First-principles data

transition-state theory on r²SCAN+rVV10 gives tris(acetylacetonato)ruthenium adsorbed on pristine W(110) (in-plane cell area 1.48 nm²) (remark: crowded by its periodic images; the adsorbed molecule has a nearly broken bond) an activation energy for molecular desorption from the Arrhenius equation at 250 °C of 8.11 eV, a base-10 logarithm of the Arrhenius A factor for non-dissociative desorption in s⁻¹ at 250 °C of 25.0, a log10 of the rate coefficient for molecular desorption in s⁻¹ at 150 °C of -71.6, a log10 of the rate coefficient for molecular desorption in s⁻¹ at 250 °C of -53.1, a log10 of the rate coefficient for molecular desorption in s⁻¹ at 350 °C of -40.6 and a log10 of the rate coefficient for molecular desorption in s⁻¹ at 450 °C of -31.6.

transition-state theory on r²SCAN+rVV10 gives tetraisopropoxohafnium adsorbed on O-terminated TiN(111) with 1 ML O on the sites of the next N layer and H on 1/3 of the O atoms (in-plane cell area 1.62 nm²) (remark: not checked against measurements) an activation energy for molecular desorption from the Arrhenius equation at 250 °C of 2.90 eV, a base-10 logarithm of the Arrhenius A factor for non-dissociative desorption in s⁻¹ at 250 °C of 22.5, a log10 of the rate coefficient for molecular desorption in s⁻¹ at 150 °C of -12.1, a log10 of the rate coefficient for molecular desorption in s⁻¹ at 250 °C of -5.5, a log10 of the rate coefficient for molecular desorption in s⁻¹ at 350 °C of -1.0 and a log10 of the rate coefficient for molecular desorption in s⁻¹ at 450 °C of 2.2.

transition-state theory on HSE06-D3(BJ)//r²SCAN+rVV10 predicts that dicarbonyl(cyclopentadienyl)(ethyl)ruthenium adsorbed on a full inhibitor layer of acetic acid (bound by AcOH + OH* → C2H3O2* + H2O; 3.4 per nm²), less one molecule per cell, on OH-terminated amorphous SiO₂ (4.1 OH nm⁻²) (in-plane cell area 1.45 nm²) (remark: not checked against measurements; one patch of a glass that a learned potential made; the slab has a lower form; with estimated vibrations) has an activation energy for molecular desorption from the Arrhenius equation at 250 °C of 0.62 eV, a log10 of the rate coefficient for molecular desorption in s⁻¹ at 150 °C of 10.5, a log10 of the rate coefficient for molecular desorption in s⁻¹ at 250 °C of 11.9 and a log10 of the rate coefficient for molecular desorption in s⁻¹ at 350 °C of 12.9.

transition-state theory on r²SCAN+rVV10 gives tetrakis(dimethylamido)hafnium adsorbed on a full inhibitor layer of (3-aminopropyl)triethoxysilane (bound by APTES + H* → SiC7H18NO2* + C2H6O; 1.7 per nm²), less one molecule per cell, on amorphous HfO2 with 6.7 OH per nm² (1.19 nm² cell) (remark: not checked against measurements; one patch of a glass that a learned potential made; the reference layer relaxed to a lower form; with estimated vibrations) an activation energy for molecular desorption from the Arrhenius equation at 250 °C of 1.43 eV, a base-10 logarithm of the Arrhenius A factor for non-dissociative desorption in s⁻¹ at 250 °C of 22.3, a log10 of the rate coefficient for molecular desorption in s⁻¹ at 150 °C of 5.2, a log10 of the rate coefficient for molecular desorption in s⁻¹ at 250 °C of 8.5 and a log10 of the rate coefficient for molecular desorption in s⁻¹ at 350 °C of 10.7.

transition-state theory on r²SCAN+rVV10 gives bis(ethylcyclopentadienyl)ruthenium adsorbed on a full inhibitor layer of 1-hexene (bound by BuCHCH2 → C6H11* + ½ H2; 4.4 per nm²), less one molecule per cell, on pristine Ru(0001) (in-plane cell area 1.57 nm²) (remark: not checked against measurements; with estimated vibrations) an activation energy for molecular desorption from the Arrhenius equation at 250 °C of 0.88 eV, a base-10 logarithm of the Arrhenius A factor for non-dissociative desorption in s⁻¹ at 250 °C of 18.2, a log10 of the rate coefficient for molecular desorption in s⁻¹ at 150 °C of 7.7, a log10 of the rate coefficient for molecular desorption in s⁻¹ at 250 °C of 9.7 and a log10 of the rate coefficient for molecular desorption in s⁻¹ at 350 °C of 11.1.

transition-state theory on ωB97M-V//r²SCAN+rVV10 gives tetrakis(ethylmethylamido)hafnium adsorbed on amorphous Al₂O₃ surface with 7.2 F atoms per nm² (in-plane cell area 2.22 nm²) (remark: not checked against measurements; includes a rearrangement of the surface; one patch of a glass that a learned potential made; the slab has a lower form) an activation energy for molecular desorption from the Arrhenius equation at 250 °C of 3.14 eV, a log10 of the rate coefficient for molecular desorption in s⁻¹ at 150 °C of -13.1, a log10 of the rate coefficient for molecular desorption in s⁻¹ at 250 °C of -6.0, a log10 of the rate coefficient for molecular desorption in s⁻¹ at 350 °C of -1.1 and a log10 of the rate coefficient for molecular desorption in s⁻¹ at 450 °C of 2.4.

transition-state theory on r²SCAN+rVV10 predicts that MoF6 adsorbed on β-Si3N4(0001) with 6.0 Si-H and 6.0 NH per nm² (1.50 nm² cell) (remark: not checked against measurements; includes a rearrangement of the surface; the adsorbed molecule has a nearly broken bond) has an activation energy for molecular desorption from the Arrhenius equation at 250 °C of 1.72 eV, a base-10 logarithm of the Arrhenius A factor for non-dissociative desorption in s⁻¹ at 250 °C of 15.6, a log10 of the rate coefficient for molecular desorption in s⁻¹ at 150 °C of -4.9, a log10 of the rate coefficient for molecular desorption in s⁻¹ at 250 °C of -1.0, a log10 of the rate coefficient for molecular desorption in s⁻¹ at 350 °C of 1.7 and a log10 of the rate coefficient for molecular desorption in s⁻¹ at 450 °C of 3.5.

transition-state theory on rev-vdW-DF2//r²SCAN+rVV10 gives (1,3-cyclohexadiene)(methylcyclopentadienyl)iridium adsorbed on pristine Cu(111) (in-plane cell area 0.88 nm²) (remark: this method missed its lab check on desorption) an activation energy for molecular desorption from the Arrhenius equation at 250 °C of 0.58 eV, a log10 of the rate coefficient for molecular desorption in s⁻¹ at 150 °C of 10.3, a log10 of the rate coefficient for molecular desorption in s⁻¹ at 250 °C of 11.7, a log10 of the rate coefficient for molecular desorption in s⁻¹ at 350 °C of 12.6 and a log10 of the rate coefficient for molecular desorption in s⁻¹ at 450 °C of 13.2.

transition-state theory on HSE06-D3(BJ)//r²SCAN+rVV10 predicts that tricarbonyl(trimethylenemethane)ruthenium adsorbed on a full inhibitor layer of (dimethylamino)trimethylsilane (bound by SiMe3(NMe2) + H* → SiC3H9* + C2H7N; 2.8 per nm²), less one molecule per cell, on wurtzite-phase ZnO(0001) hydroxylated to a coverage of 5.6 bridge-bonded OH per nm² (in-plane cell area 1.44 nm²) (remark: not checked against measurements; the polar slab has an unscreened field; with estimated vibrations) has an activation energy for molecular desorption from the Arrhenius equation at 250 °C of 0.75 eV, a log10 of the rate coefficient for molecular desorption in s⁻¹ at 150 °C of 8.6, a log10 of the rate coefficient for molecular desorption in s⁻¹ at 250 °C of 10.4 and a log10 of the rate coefficient for molecular desorption in s⁻¹ at 350 °C of 11.5.

transition-state theory on rev-vdW-DF2//r²SCAN+rVV10 gives HfCl4 adsorbed on a full inhibitor layer of (dimethylamino)trimethylsilane (bound by SiMe3(NMe2) → SiC4H12N* + CH3*; 1.1 per nm²) on uncovered WC(0001) terminated by W (in-plane cell area 0.88 nm²) (remark: not checked against measurements; with estimated vibrations) an activation energy for molecular desorption from the Arrhenius equation at 250 °C of 1.66 eV, a log10 of the rate coefficient for molecular desorption in s⁻¹ at 150 °C of -2.2, a log10 of the rate coefficient for molecular desorption in s⁻¹ at 250 °C of 1.6 and a log10 of the rate coefficient for molecular desorption in s⁻¹ at 350 °C of 4.1.